Calculated properties

## Y3Ni4 (Cmcm, #63), (011) surface
r2SCAN results
specific surface energy: 1.35 J m-2

## CsGdO2 (P63/mmc), (0001) surface
r2SCAN+rVV10 results
remark: may be polar
specific surface energy: 1.78 J m-2

## Li6Zn3Ga2WS12 (P222), (011) surface
r2SCAN results
specific surface energy: 0.54 J m-2

## Pt2CuAl (P4/mmm, #123), (221) surface
r2SCAN results
specific surface energy: 1.96 J m-2

## YSc2 (P6/mmm, #191), (11-20) surface
r2SCAN results
specific surface energy: 1.21 J m-2

## ZrIrPt2 (P4/mmm, #123), (221) surface
r2SCAN results
specific surface energy: 2.45 J m-2

## Fe3NiAl4 (P4/mmm), (100) surface
r2SCAN results
specific surface energy: 1.94 J m-2

## tetragonal Cu3AsS4, (112) surface
r2SCAN+rVV10 results
specific surface energy: 0.52 J m-2

## Y2Os3Ir (R-3m, #166), (01-15) surface
r2SCAN results
specific surface energy: 2.25 J m-2

## KGaTiO4 (I-4), (301) surface
r2SCAN results
specific surface energy: 0.84 J m-2

## PtGeAs (P213), (211) surface
r2SCAN results
specific surface energy: 0.96 J m-2

## Be2BPN4 (I-42m, #121), (102) surface
r2SCAN results
specific surface energy: 2.53 J m-2

## Zr3SbO8 (P1), (21-1) surface
r2SCAN results
specific surface energy: 0.91 J m-2

## Sc18Sn4N17 (R-3m), (0001) surface
r2SCAN+rVV10 results
specific surface energy: 0.37 J m-2

## LuCu16B15S32 (P-4), (110) surface
r2SCAN results
specific surface energy: 0.32 J m-2

## KZn8GaAl10S24 (P1, #1), (100) surface
r2SCAN results
specific surface energy: 0.61 J m-2